{"compound": "monoclinic HfO₂", "system": "barium on the hafnium site, defect charge of -2", "method": "r2SCAN", "remark": "such values missed their lab check, which had only other elements; the frozen core may make Hf's shifts 10 to 20% too large", "initial-state shift in Hf 4f core-electron binding energy (ΔCEBE) from its perfect-crystal value, for a single atom 3.4 Å from the defect center [eV]": -0.60, "hafnium 4f initial-state core-level shift (CLS) in binding energy with respect to the pristine crystal, for the one atom with the lower value among 2 inequivalent types 3.5 Å from the center of the defect [eV]": -0.51, "Hf 4f BE(defective) − BE(pristine), initial state only, single atom, higher-valued of 2 kinds of site at 3.5 Å from the defect centre [eV]": -0.34, "initial-state chemical shift of the hafnium 4f binding energy, referenced to the perfect host, for the atom with the 3rd highest value among 3 distinct kinds located 3.6 Å from the centre of the defect [eV]": -0.50, "mean initial-state Hf 4f binding energy shift from the pristine crystal for 2 atoms at 3.6 Å from the defect centre, 2nd highest in value of 3 inequivalent sets there [eV]": -0.41, "hafnium 4f initial-state core-level shift (CLS) in binding energy with respect to the pristine crystal, for the one atom with the highest value among 3 inequivalent types 3.6 Å from the center of the defect [eV]": -0.35}
{"compound": "wurtzite GaN with Sc on 12.5% of the cation sites", "system": "stress-free, one quasi-random Ga42Sc6N48 cell, single domain", "method": "LDA", "remark": "not checked against measurements", "e33 [C/m²]": 1.11, "e31 [C/m²]": -0.51, "e15 [C/m²]": -0.31, "effective e31 of a clamped film [C/m²]": -0.89}
{"compound": "Mg on In's site with added H near the interface of amorphous HfO2 on amorphous In2O3", "system": "3.0 Å into the amorphous In2O3 from interface 1", "method": "r2SCAN", "remark": "one site in one model; includes a wider rearrangement of the stack; not checked against measurements", "H binding energy at fixed charge state q = +1 (free-atom reference, positive = bound) [eV]": 4.40, "dissociation energy for release of a free H atom, EF at midgap of a-In₂O₃ [eV]": 4.79}
{"compound": "a-Si₃N₄ with 4.3 NH₂/nm² and 4.3 NH/nm²", "system": "reaction C3H7Cl2Si* + H2O → C3H8Cl2OSi + H* at a full inhibitor layer of trichloro(propyl)silane (bound by Si(nPr)Cl3 + H* → SiC3H7Cl2* + HCl; 2.6 per nm²), surface cell area 1.16 nm², p = 10 Pa", "method": "transition-state theory on r2SCAN+rVV10", "remark": "this method missed its lab check on layers' densities and losses; a higher saddle may lie on the way; its edge-sharing tetrahedra may be unusually reactive; one patch of a glass that a learned potential made; the loss may only thin the layer; the slab has a lower form", "log10 of the net rate per site in s⁻¹ at 150 °C, for this reaction in the absence of competing ones": -8.1, "log10 of the net rate per site in s⁻¹ at 250 °C, for this reaction in the absence of competing ones": -6.5, "log10 of the net rate per site in s⁻¹ at 350 °C, for this reaction in the absence of competing ones": -5.3, "log10 of the net rate per site in s⁻¹ at 450 °C, for this reaction in the absence of competing ones": -4.4}
{"compound": "wurtzite AlN", "space_group": "P6₃mc, #186", "system": "hydrogen on the nitrogen site, +2 charge state, 1 × 10²⁰ defects per cm³, excluding scattering by free carriers, isotropic average", "method": "r2SCAN + T-matrix and Boltzmann transport", "remark": "this method missed its lab check on dopants that give free carriers", "lattice thermal conductivity κL at room temperature in the mass-only approximation for defect scattering [W m⁻¹ K⁻¹]": 325}
{"compound": "HF-modified Si(100) (5.1 HF nm⁻² added to the bare p(2×2) buckled-dimer surface)", "system": "recoil ejection of H from the surface, primary knock-on atom H in the topmost position, 1 H–Si bond to the slab, directed along the normal toward vacuum, 1.18 nm² cell, 0 K", "method": "r2SCAN", "remark": "this method missed its lab check on differences between elements' cohesive energies", "energy cost of removing a neutral hydrogen atom with all atomic positions fixed [eV]": 3.51}
{"compound": "aqueous conversion of [LaF(H2O)8]²⁺ (tricapped trigonal prismatic, singlet) to [LaF(H2O)7]²⁺ (dodecahedral, singlet)", "system": "reaction balanced with liquid water", "method": "ωB97M-V/SMD//B3LYP-D4 with 12 explicit outer waters and a learned potential's vibrations", "remark": "not checked against measurements; unsure by about 10 kJ/mol", "standard Gibbs energy difference (products − reactants) at 25 °C [kJ/mol]": 30.0}
{"compound": "amorphous InGaZnO₄ with a low mass density of 5.24 g cm⁻³", "system": "O atom (bonded to 2 In, 1 Ga and 1 Zn; to 1 In, 1 Ga and 1 Zn without the defect; 3.75 Å from the defect) at interstitial H (charge -1; as a hydroxyl; nearest metals Zn at 2.5 Å, Ga at 2.5 Å, In at 2.6 Å, In at 2.7 Å and Zn at 3.0 Å)", "method": "r2SCAN", "remark": "such values missed their lab check; a learned potential made the glass; metals trap two of the electrons, and in HSE06 such forms are almost never as stable as charge +1; includes a lasting rearrangement of the glass", "oxygen-17 quadrupolar coupling C_Q [MHz]": -2.83, "η (EFG)": 0.32}